Calculated properties

Formula	Symmetry	System	Theory	Remark	E_vac − E_CBM [eV]
ZrTi2GeO8	Cmm2	(010) surface, 9.9 Å film	HSE06 hybrid DFT	-	5.37
Sc2BiSbO8	#65	(010) face, 10.4 Å thick	HSE06 hybrid DFT	-	6.34
baddeleyite-type ScOF	-	(010) face, 5.1 Å thick	HSE03	-	1.25
hexagonal diamond Si	P63/mmc	(10-11) surface, 4.4 Å film, hydrogen-capped	HSE06 hybrid DFT	-	3.09
In4NP3	#156	(11-20) face, 10.0 Å thick	HISS	-	4.25
Al3B5N5P3	Cm	sheet, 1 layer	optB88-vdW	doubtful	4.13
RbCaSb	#129	(100) face, 16.0 Å thick	DFT-LDA	-	1.99
InAl3As2Sb2	R3m	(11-20) surface, 6.4 Å film	r2SCAN meta-GGA	-	4.76
CrAsTe	P213	(001) surface, 9.4 Å film	HISS	-	4.70
Al2PSb	R3m	(11-20) surface, 4.1 Å film	HSEsol	-	3.59
Hf5S8Se2	C2/m	sheet, 2 layers	r2SCAN+rVV10	-	5.10
CaTiF6	-	(001) thin film, around 8 angstroms thick, outermost fluorine swapped out for bromine	GGA-PBEsol	-	4.80